r2SCAN run on Au9Ga2Bi in P6/mmm finished: nearest neighbours (Au–Ga) = 2.56 Å, nearest neighbours (Bi–Bi) = 3.25 Å
r2SCAN run on ZrMn6Ga2Sn4 in P6/mmm finished: electrons per atom (filled shells, Ga 4p) = 2.3, band centre from the Fermi level (filled shells, Ga 4p) = -3.19 eV, electrons per atom (filled shells, Sn 5s) = 1.4, band centre from the Fermi level (filled shells, Sn 5s) = -7.88 eV, electrons per atom (filled shells, Sn 5p) = 3.1, band centre from the Fermi level (filled shells, Sn 5p) = -3.26 eV
r2SCAN+rVV10 shifted to the HSE06 gap run on C13H11BrF3NO4 in P-1 finished: refractive index at long wavelengths = 1.68, electronic permittivity = 2.81, refractive index at 589 nm = 1.71, birefringence at long wavelengths = 0.243, birefringence at 589 nm = 0.274, Abbe number = 26
r2SCAN shifted to the HSE06 gap run on SrPtH3 in C2/c finished: calculated onset above band gap = 0.31 eV, onset of direct absorption at 10 per μm = 2.77 eV, direct absorption at 589 nm = 0.00 per μm, efficiency of an ideal solar cell 0.5 μm thick by direct absorption = 11.6 %
r2SCAN+rVV10 run on NpIBrF in R3m finished: mean Bader charge (Np) = 2.07 e, mean Bader charge (I) = -0.59 e, mean Bader charge (Br) = -0.66 e, mean Bader charge (F) = -0.82 e
r2SCAN+rVV10 run on Li3Ce3HfSe8 in R-3m finished: calculated band gap = 0.44 eV
r2SCAN+rVV10 run on AgUI6 in P-31m finished: mean Bader charge (Ag) = 0.35 e, mean Bader charge (U) = 1.96 e, mean Bader charge (I) = -0.38 e
r2SCAN run on MgAu4In in Cmmm finished: absorption of a small sphere in water (400 to 700 nm) = 21 μm²/μm³, absorption of a small sphere in water (700 to 1350 nm) = 2.1 μm²/μm³